{"formula": "Zr6VSb2", "sg": "P31m", "xc": "HSE03", "density of states N(E) averaged over approximately E_F ± 0.4 eV [states/eV per atom]": 0.687}
{"formula": "Y2Ir6B", "sg": "Fm-3m", "xc": "r2SCAN+rVV10", "density of states N(E) averaged over approximately E_F ± 0.4 eV [states/eV per atom]": 0.464}
{"formula": "ZrTiSe3Te", "sg": "P3m1", "xc": "rVV10", "remark": "doubtful", "density of states N(E) averaged over approximately E_F ± 0.4 eV [states/eV per atom]": 0.328}
{"formula": "Al₇Cu₃Ni₄", "sg": "Amm2", "case": "Ge_{Al} (site 2 of 7), 7.14% Ge substitution", "xc": "r2SCAN+rVV10", "density of states N(E) averaged over approximately E_F ± 0.4 eV [states/eV per atom]": 0.273}
{"formula": "Sc₄SbTeSe₂", "sg": "P2/m", "xc": "PBEsol", "density of states N(E) averaged over approximately E_F ± 0.4 eV [states/eV per atom]": 0.515, "arithmetic mean of the Voigt and Reuss shear moduli [GPa]": 43.75, "isotropic Young's modulus in the Voigt–Reuss–Hill (VRH) scheme [GPa]": 111.0, "Poisson's ratio (Voigt–Reuss–Hill average)": 0.268, "polycrystalline longitudinal elastic wave velocity v_l [km/s]": 4.983, "transverse sound velocity v_t of the polycrystalline aggregate [km/s]": 2.805}
{"formula": "WSi₂C₃", "sg": "P3m1", "xc": "r²SCAN", "density of states N(E) averaged over approximately E_F ± 0.4 eV [states/eV per atom]": 0.277}
{"formula": "Al₅NiHf", "sg": "P4/mmm", "case": "Ti_{Hf}, 1 in every 4 substituted", "xc": "PBEsol", "density of states N(E) averaged over approximately E_F ± 0.4 eV [states/eV per atom]": 0.411}
{"formula": "IrGe2", "sg": "C2/m", "case": "neutral Ge vacancy (site 2 of 3), 36-atom cell", "xc": "HSE12", "remark": "doubtful", "density of states N(E) averaged over approximately E_F ± 0.4 eV [states/eV per atom]": 0.274}